First-principles data

| Crystal | Symmetry | System | Theory | Remark | Result |
|---|---|---|---|---|---|
| germanium (100)-(2×1) surface whose dimers each carry one SH and one H, with SH always on the same side of the row | - | etch step (*Ge)2(*GeH)Ge(SH) + HF(g) → (*Ge)2(*GeH)GeF + H2S(g) (HF replacing SH), Ge centre, initial d(Ge–S) = 2.27 Å, d(Ge–Ge) = 2.45, 2.46, 2.51 Å, breaking the bond initially 2.27 Å long, 1.28 nm² cell | HSE06-D3(BJ)//r2SCAN+rVV10 with a ωB97M-V cluster correction | r2SCAN+rVV10 missed its lab check on barriers | activation energy Ea with respect to the adsorbed reactant state 1.33 eV; relative TS energy (separated reactants = 0) 0.92 eV; transition-state energy relative to the adsorbed products 1.04 eV |
| wurtzite AlN | - | defect pair of a Zr-for-Al substitution and a vacancy on the N sublattice, charge +1, spin 1/2, about Cs symmetry, nucleus: N with 4 Al at 1.88 to 1.89 Å, 3.7 Å from the atom with the most spin, mean of 2 alike | PBEsol on HSE06 geometries | - | ¹⁴N isotropic hyperfine coupling constant 8.37 MHz; dipolar hyperfine coupling T of ¹⁴N (A∥ = A_iso + 2T) 1.42 MHz; ¹⁴N quadrupole coupling constant e²qQ/h 0.21 MHz; site spin magnetisation (Voronoi-cell integration) 0.031 electrons |
| gaseous MnCp(CO)2(OH2)⁺ | - | doublet, cation of: aquadicarbonyl(cyclopentadienyl)manganese | ωB97X-D3(BJ) | - | Hirshfeld charge q(Mn) 0.15 e; total Hirshfeld charge of the cyclopentadienyl group 0.31 e; Hirshfeld charge on each CO ligand 0.12 e; net Hirshfeld charge on the aqua (OH₂) ligand 0.30 e; unpaired spin population on manganese from Hirshfeld analysis 0.97; Hirshfeld spin density on the cyclopentadienyl ligand 0.00 |
| free-standing (001) slab of tetragonal (P42/nmc) Hf0.5Zr0.5O2 with 2 cation layers | - | cations ordered in alternating Hf and Zr planes, 2 H2O added to each face of the 26 Å² surface cell, Miller indices for a 3.6 × 3.6 × 5.2 Å cell | r2SCAN on r2SCAN+rVV10 geometries | the same calculation in r2SCAN+rVV10 missed its lab check; it may have no barrier to the lower form; only metastable | surface energy (mean of both faces, relative to the crystal and free H2O at 0 K) -0.02 J m⁻² |
| gaseous MoCl5(thf) | - | name: pentachloro(tetrahydrofuran)molybdenum | binary-encounter-Bethe (BEB) theory on Hartree-Fock orbitals with an ωB97M-V threshold | not checked against measurements; its ionization threshold is unsure | total electron-impact ionization cross section Q_ion(10 eV) 0.0829 Å²; total electron-impact ionization cross section Q_ion(12 eV) 0.343 Å²; total electron-impact ionization cross section Q_ion(15 eV) 2.91 Å²; total electron-impact ionization cross section Q_ion(20 eV) 9.56 Å²; total electron-impact ionization cross section Q_ion(30 eV) 19.2 Å²; total electron-impact ionization cross section Q_ion(50 eV) 27.6 Å² |
| Si3N4 (amorphous, surface NH2: 4.3 nm⁻², surface NH: 4.3 nm⁻²) | - | etch step (*N)2(*NH)Si(NH2) + HCl(g) → (*N)2(*NH)SiCl + NH3(g) (HCl replacing NH2), at the Si atom initially coordinated to four N atoms at 1.71, 1.71, 1.81 and 1.85 Å, breaking the 1.71 Å bond, 1.16 nm² supercell | rev-vdW-DF2//r2SCAN+rVV10 | not checked against measurements; its edge-sharing tetrahedra may be unusually reactive; one patch of a glass that a learned potential made; one site of one small amorphous model; the surface is metastable, as it has a lower form | energy of the separated products relative to the separated reactants -0.30 eV; reaction energy from separated reactants to adsorbed products -0.81 eV; E_des of the gaseous product 0.51 eV |
| PdSi | #62 | mode I cleavage on (100), isostructural with MnP, b axis shortest and c longest, split between layers 0.83 Å apart to give two silicon-terminated surfaces | r²SCAN | - | number of broken bonds per unit area 37.8 per nm²; elastic stiffness C′_33 (x′_3 along the plane normal) 261 GPa |
| Ru | #194 | randomly distributed Hf_Ru substitutional defects, defect-to-lattice-site ratio 12.0:100 | GGA-PBEsol | - | shortest Hf–Hf distance 2.79 angstrom; shortest Hf–Ru distance 2.56 angstrom; shortest Ru–Ru distance 2.53 angstrom |
| polar orthorhombic (Pca21) HfO2 with Er on 6.25% of the cation sites and compensating vacancies on 1.56% of the O sites | - | (111) film at +2% biaxial strain, one quasi-random Hf30Er2O63 cell, uniform polarization reversal with the polar and spacer layers swapping roles | HSE06 on r2SCAN+rVV10 geometries | another path to the same state is lower; 4f levels left out | calculated bandgap (at the transition state) 5.14 eV |
| hydroxylated m-HfO2(001) with 7.6 bridging OH/nm² | - | band of the rock of CH3 bonded to Si (the 3rd highest in wavenumber of 3 such; one mode per cell) at the reacting site after the step O-H* + SiMe3(NMe2) → O-SiMe3* + HNMe2, supercell cross-section 1.1 nm² | r2SCAN+rVV10 | such values missed their lab check in r2SCAN+rVV10; the product may have lower forms | vibrational frequency in the harmonic approximation 670 cm^-1; harmonic frequency with H replaced by D 504 cm^-1 |
| sapphire (Al2O3) | - | Ta-for-Al substitution, charge -1, spin 3/2, about C3 symmetry, nucleus: Al with 6 O at 1.81 to 1.98 Å, 3.55 Å from the atom with the most spin, mean of 3 alike | HSE | the isotropic part lacks core polarization | ²⁷Al isotropic hyperfine coupling constant 8.08 MHz; ²⁷Al anisotropic hyperfine constant b (A∥ = a + 2b) 0.57 MHz |
| Al3N4Y | #8 | Sr-for-Al substitution, atomically ordered alloy, substitution at the 2a Wyckoff site, 4 neighbouring N atoms, average site–N distance 1.96 Å | HSE | a lower state may be missing; a further charge may be stable; not checked against measurements | lower limit of the stable charge states -1 e |
| surface reaction Co(CH2CHCH2)(CO)3_ad → Co(CH2CHCH)(CO)3_ad + H_ad on Si-terminated CoSi2(111) in the presence of 6.1 coadsorbed Co per nm² | - | cell cross-section 1.49 nm^2 | harmonic transition-state theory on r2SCAN+rVV10//rev-vdW-DF2 | the same calculation in rev-vdW-DF2 missed its lab check on clean surfaces' barriers; may include the slab's own magnetism; may be too fast, as any rise to the separated fragments isn't counted; further bonds break past the saddle | log10 of the reactive sticking coefficient at 300 °C 0.0 |
| 3C-GaP | - | defect pair of a N-for-P substitution and a vacancy on the P sublattice, charge 0, spin 1/2, about C1 symmetry, nucleus: Ga with 4 P at 2.36 to 2.37 Å, 3.93 Å from the atom with the most spin | HSE | this charge is never the stable one; the isotropic part lacks core polarization | ⁶⁹Ga isotropic hyperfine coupling 79.3 MHz; anisotropic part (A∥ − a_iso)/2 of the ⁶⁹Ga hyperfine interaction 4.46 MHz |
| a Si dangling bond (backed by two Si and one O) near the interface of SiO2 on Si(001) (model 3) | - | 0.7 Å into the Si from interface 2, total charge 0, reaction: Si-H + H′2 → Si-H′ + HH′ | HSE06 + transition-state theory with a kT/h prefactor | one path at one site in one model; the products have a lower arrangement; this method missed its lab check | log10 kr (s⁻¹, ZPE-corrected, T = 125 °C) -4.2; log10 kr (s⁻¹, ZPE-corrected, T = 400 °C) 3.0 |
| step MoOF4* + Zn* → MoOF3* + ZnF* on Mo(110) with a preadsorbed Zn coverage of 14.3 nm⁻² | - | cell cross-section 1.12 nm^2 | harmonic transition-state theory on RPBE//rev-vdW-DF2 | the barrier may be too low, as DFT didn't follow the whole path; DFT didn't follow the whole path; may be too fast, as any rise to the separated fragments isn't counted | log₁₀(k1/s⁻¹), forward step, per site with θ = 1 for each adsorbed reactant, T = 200 °C 12.4; log₁₀(k1/s⁻¹), forward step, per site with θ = 1 for each adsorbed reactant, T = 300 °C 12.5; log₁₀(k1/s⁻¹), forward step, per site with θ = 1 for each adsorbed reactant, T = 400 °C 12.6 |